Compound & System & Functional & Remark & Core-level Ti 2p3/2 binding-energy shift (relative to the substrate's own line) [eV] \\
\hline
hydroxylated anatase TiO2(001), with 4.7 terminal OH per nm² & surface Ti atom (bonded to 5 O, and to O of the adsorbate; 1.6 Å below the adsorbate-free surface's top heavy atom; Ti-O 1.69 to 2.60 Å, Ti-adsorbate O 2.02 Å) beside the adsorbed product of the step OH* + MeSO3H → O3SMe* + H2O, coverage 0.78 per nm² & PBEsol ΔSCF on r2SCAN+rVV10 geometries & its lab check passed, but had no case like this; the real surface's full reconstruction is left out; the product may have lower forms; less sure for a transition metal in a compound & -0.31 \\